Simulation summary

r2SCAN+rVV10 predicts that BiLu2Ca7LiS4F16 (I4mm) has a calculated density of 4.68 g/cm3, a decomposition energy ΔEd (compound minus competing phases) of 31 meV atom⁻¹ and a cohesive energy Ec of 5.40 eV per atom.
r2SCAN+rVV10 predicts that InSi2P (Pmm2) has a calculated density of 3.72 g/cm3, a decomposition energy ΔEd (compound minus competing phases) of 55 meV atom⁻¹ and a cohesive energy Ec of 4.08 eV per atom.